DFT results

We ran r2SCAN+rVV10//rev-vdW-DF2 on O₃(a) → O₂(a) + O(a) on the Ru(10-15) facet (remark: the same calculation in rev-vdW-DF2 missed its lab check; it probably has a faster way to split; no saddle, as the path falls straight to the products; further bonds break past the saddle) and found that its energy of the proposed path's top above the adsorbed reactant is 0.19 eV and its energy of the proposed path's top relative to the gas-phase reactant is -4.18 eV.

When the fcc Ir(111) / Mo-terminated A15 Mo3Al(001) junction (listed from the bottom up, matched at 15:4 surface cells, strained by up to 1.5%, each crystal's close-packed rows turned from the last one's by 14°) is calculated with PBEsol + Landauer transport (remark: the same calculation in r2SCAN missed its lab check on sharp joins of pure metals; an idealized interface), the specific resistance is 1.88 fΩ m², the mean electron reflection probability (incident from the lower Ir) is 82.8 %, the mean electron reflection probability (incident from the upper Mo3Al) is 40.0 % and the Landauer conductance per area is 0.3269 ×10¹⁵ S/m².

When interstitial Cu in Ta₄N₅ (#87) is calculated with PBEsol on r2SCAN geometries (remark: not checked against measurements), the solution energy (against bulk Cu) is 2.41 eV.

When Ti at the Al position in AlN is calculated with r2SCAN with HSE06 band edges (remark: such peaks were too low in GaN; this method missed its lab check on levels), the emission peak if radiative (hole capture at charge 0) is 3.08 eV.

We ran RPBE on rescaled r2SCAN geometries on a free-standing 0.67 nm thick (110) film of W (Im-3m) (3 atomic layers, with 7 F atoms/nm² adsorbed in an ordered layer on the top face) and found that its density of states at the Fermi level (per atom of the conductor) is 0.794 states/(eV atom).

When the reaction O-H* + SiHCl3 → O-SiCl3* + H2 on amorphous Al2O3 with 7.2 OH per nm² (1.11 nm² cell) is calculated with HSE06-D3(BJ)//r2SCAN+rVV10 (remark: r2SCAN+rVV10 missed its lab check on barriers; a higher saddle may lie on the way; includes a surface proton's move; one patch of a glass that a learned potential made; other bonds change too; the slab has a lower form), the activation barrier (from the adsorbed state) is 0.77 eV.

When Mo at the Hf position in monoclinic HfO₂ is calculated with G₀W₀@r2SCAN + r2SCAN relaxation energies (remark: less sure for a partly filled d or f shell; the host's gap may be too narrow; not converged with the cell's size; not checked against measurements), the transition level above valence band (+2/+1) is 2.06 eV.

When the reaction SiH2Cl* → SiH2* + Cl* (decomposition of an adsorbed fragment; the group's Cl moves to a surface Si atom that is three or more bonds from its site, and its Si atom bonds to a surface Si atom that is two bonds from its site) at the two atoms of one dimer (Si-SiH2Cl and Si-Cl) on otherwise pristine Si(001)-2×1 surface except for one P atom located just underneath the site (2.36 nm² cell) is calculated with r2SCAN+rVV10, the Cl-Si distance at the transition state (a bond that the reaction forms) is 2.54 Å, the Si-Si distance at the transition state (a bond that the reaction forms) is 3.12 Å, the Si-Cl distance at the transition state (a bond that the reaction breaks) is 2.31 Å and the lower bound on the transition state's imaginary frequency is 146 cm-1.

When V_O + 2H near the interface of a-Al₂O₃ on bixbyite In₂O₃(001) (0.0 Å into the bixbyite In2O3 from interface 1) is calculated with r²SCAN (remark: one site in one model; the passivant doesn't stay bonded at the defect; its depth differs with its charge; this method missed its lab check), the O-H bond length (charge state +4) is 0.979 Å, the harmonic O-H stretch wavenumber (charge state +4) is 3452 cm-1, the anharmonic O-H stretch wavenumber (charge state +4) is 3192 cm-1, the harmonic O-D stretch wavenumber (charge state +4) is 2513 cm-1 and the anharmonic O-D stretch wavenumber (charge state +4) is 2376 cm-1.

When Al₂O₃/GaN(0001) interface with a nearby oxygen vacancy (2.9 Å into the amorphous Al2O3 from interface 2, the N face, (000-1), of GaN against Al2O3, at a site bonded to 3 Al) is calculated with TASK (remark: one site in one model; shallow levels aren't counted; includes a wider rearrangement of the stack; a lower structure may be missing), the stable charge with the Fermi level at the VBM of GaN is 2 e and the stable charge with the Fermi level at the CBM of GaN is 0.00 e.

When gaseous Mo(EtCp)(CO) (name: carbonyl(ethylcyclopentadienyl)molybdenum) is calculated with ωB97M-V//ωB97X-D3(BJ), the change in the cation's energy on relaxing from the neutral's geometry is -0.32 eV.

When a C atom (in a molecule with no bond to the surface; bonded to 3 H and Si; one of 3 alike) of intact adsorbed trimethyl(pyrrolidino)silane on α-cristobalite SiO₂ (101) with silanol number αOH = 4.9 nm⁻² (single silanols) (coverage 0.61 per nm²) is calculated with PBEsol ΔSCF on r2SCAN+rVV10 geometries (remark: its lab check passed, but had no case like this), the core-level C 1s binding energy (from the vacuum level of the adsorbate-free surface, calibrated to one measured line) is 289.62 eV.